DFT results

LiAcPb₂Se₄ in I4/mmm, tetragonal / r2SCAN+SOC / average volume per atom 29.0 Å³/atom
indium vanadate in Cmcm, orthorhombic / r²SCAN / ε_∞ (isotropic average) 3.864 / orientationally averaged refractive index in the long-wavelength limit 1.966